DFT results

DFT (r2SCAN) run on IrAl in #221, bound F–vacancy pair, with the vacancy on the Al site, (remark: not checked against measurements; the real crystal is probably full of vacancies, unlike this ideal one) finished: log10 of the vacancy-to-host-atom ratio at which half of the fluorine is trapped at 100 °C = -25.9, log10 of the vacancy-to-host-atom ratio at which half of the fluorine is trapped at 400 °C = -14.3, log10 of the vacancy-to-host-atom ratio at which half of the fluorine is trapped at 800 °C = -9.0
r²SCAN+rVV10 on rescaled r²SCAN geometries run on NiSi in #62, bound F–vacancy pair, with the vacancy on the Ni site, (remark: not checked against measurements) finished: log10 of the vacancy-to-host-atom ratio at which half of the fluorine is trapped at 100 °C = -26.2, log10 of the vacancy-to-host-atom ratio at which half of the fluorine is trapped at 400 °C = -14.6, log10 of the vacancy-to-host-atom ratio at which half of the fluorine is trapped at 800 °C = -9.3
DFT (r2SCAN) run on NbAl3 in #139, bound F–vacancy pair, with the vacancy on the Nb site, (remark: not checked against measurements) finished: log10 of the vacancy-to-host-atom ratio at which half of the fluorine is trapped at 100 °C = -33.4, log10 of the vacancy-to-host-atom ratio at which half of the fluorine is trapped at 400 °C = -19.0, log10 of the vacancy-to-host-atom ratio at which half of the fluorine is trapped at 800 °C = -12.3
PBEsol on rescaled r²SCAN geometries run on CoSi in #198, bound F–vacancy pair, with the vacancy on the Si site, (remark: not checked against measurements) finished: log10 of the vacancy-to-host-atom ratio at which half of the fluorine is trapped at 100 °C = -47.5, log10 of the vacancy-to-host-atom ratio at which half of the fluorine is trapped at 400 °C = -26.6, log10 of the vacancy-to-host-atom ratio at which half of the fluorine is trapped at 800 °C = -17.0
r²SCAN+rVV10 on rescaled r²SCAN geometries run on TaN in #189, bound F–vacancy pair, with the vacancy on the N site, (remark: not checked against measurements) finished: log10 of the vacancy-to-host-atom ratio at which half of the fluorine is trapped at 100 °C = -3.5, log10 of the vacancy-to-host-atom ratio at which half of the fluorine is trapped at 400 °C = -2.4, log10 of the vacancy-to-host-atom ratio at which half of the fluorine is trapped at 800 °C = -2.0
DFT (r2SCAN) run on TaC in #225, bound F–vacancy pair, with the vacancy on the C site, (remark: not checked against measurements) finished: log10 of the vacancy-to-host-atom ratio at which half of the fluorine is trapped at 100 °C = -64.6, log10 of the vacancy-to-host-atom ratio at which half of the fluorine is trapped at 400 °C = -35.7, log10 of the vacancy-to-host-atom ratio at which half of the fluorine is trapped at 800 °C = -22.3
r²SCAN+rVV10 on rescaled r²SCAN geometries run on ScAl in Pm-3m, F trapped at a vacancy of Sc (remark: not checked against measurements) finished: log10 of the vacancy-to-host-atom ratio at which half of the fluorine is trapped at 100 °C = -5.3, log10 of the vacancy-to-host-atom ratio at which half of the fluorine is trapped at 400 °C = -3.3, log10 of the vacancy-to-host-atom ratio at which half of the fluorine is trapped at 800 °C = -2.3
DFT (r2SCAN) run on TiAl in #123, bound F–vacancy pair, with the vacancy on the Ti site, (remark: not checked against measurements; run without spin, though r2SCAN would give the crystal moments) finished: log10 of the vacancy-to-host-atom ratio at which half of the fluorine is trapped at 100 °C = -15.5, log10 of the vacancy-to-host-atom ratio at which half of the fluorine is trapped at 400 °C = -9.1, log10 of the vacancy-to-host-atom ratio at which half of the fluorine is trapped at 800 °C = -6.1
PBEsol on rescaled r²SCAN geometries run on Ru2Al3 in I4/mmm, F trapped at a vacancy of Ru (remark: not checked against measurements) finished: log10 of the vacancy-to-host-atom ratio at which half of the fluorine is trapped at 100 °C = -41.1, log10 of the vacancy-to-host-atom ratio at which half of the fluorine is trapped at 400 °C = -22.8, log10 of the vacancy-to-host-atom ratio at which half of the fluorine is trapped at 800 °C = -14.3
DFT (r2SCAN) run on Cu in #225, F bound to a monovacancy (remark: not checked against measurements; it has a very soft mode at the vacancy, so its vibrations are rough) finished: log10 of the vacancy-to-host-atom ratio at which half of the fluorine is trapped at 100 °C = -30.3, log10 of the vacancy-to-host-atom ratio at which half of the fluorine is trapped at 400 °C = -17.7, log10 of the vacancy-to-host-atom ratio at which half of the fluorine is trapped at 800 °C = -11.9
DFT (r2SCAN) run on TiSi in #62, bound F–vacancy pair, with the vacancy on the Si site, (remark: not checked against measurements) finished: log10 of the vacancy-to-host-atom ratio at which half of the fluorine is trapped at 100 °C = -49.2, log10 of the vacancy-to-host-atom ratio at which half of the fluorine is trapped at 400 °C = -27.6, log10 of the vacancy-to-host-atom ratio at which half of the fluorine is trapped at 800 °C = -17.6
r²SCAN+rVV10 on rescaled r²SCAN geometries run on Mo3Al in Pm-3n, F trapped at a vacancy of Al (remark: not checked against measurements) finished: log10 of the vacancy-to-host-atom ratio at which half of the fluorine is trapped at 100 °C = -37.0, log10 of the vacancy-to-host-atom ratio at which half of the fluorine is trapped at 400 °C = -20.9, log10 of the vacancy-to-host-atom ratio at which half of the fluorine is trapped at 800 °C = -13.5
r²SCAN+rVV10 on rescaled r²SCAN geometries run on Mo in Im-3m, F trapped at a vacancy (remark: not checked against measurements) finished: log10 of the vacancy-to-host-atom ratio at which half of the fluorine is trapped at 100 °C = -49.1, log10 of the vacancy-to-host-atom ratio at which half of the fluorine is trapped at 400 °C = -27.6, log10 of the vacancy-to-host-atom ratio at which half of the fluorine is trapped at 800 °C = -17.7
DFT (r2SCAN) run on Ag in #225, F bound to a monovacancy (remark: not checked against measurements; it has a very soft mode at the vacancy, so its vibrations are rough) finished: log10 of the vacancy-to-host-atom ratio at which half of the fluorine is trapped at 100 °C = -19.8, log10 of the vacancy-to-host-atom ratio at which half of the fluorine is trapped at 400 °C = -12.1, log10 of the vacancy-to-host-atom ratio at which half of the fluorine is trapped at 800 °C = -8.6
DFT (r2SCAN) run on TiAlN2 in I41/amd, F trapped at a vacancy of Ti (remark: not checked against measurements; the lone vacancy reconstructs, with one Al atom moved from its own site to a site of Ti) finished: log10 of the vacancy-to-host-atom ratio at which half of the fluorine is trapped at 100 °C = -20.0, log10 of the vacancy-to-host-atom ratio at which half of the fluorine is trapped at 400 °C = -11.2, log10 of the vacancy-to-host-atom ratio at which half of the fluorine is trapped at 800 °C = -7.1
RPBE on rescaled r²SCAN geometries run on Al3Sc in #221, bound F–vacancy pair, with the vacancy on the Al site, (remark: not checked against measurements) finished: log10 of the vacancy-to-host-atom ratio at which half of the fluorine is trapped at 100 °C = -16.5, log10 of the vacancy-to-host-atom ratio at which half of the fluorine is trapped at 400 °C = -9.4, log10 of the vacancy-to-host-atom ratio at which half of the fluorine is trapped at 800 °C = -6.0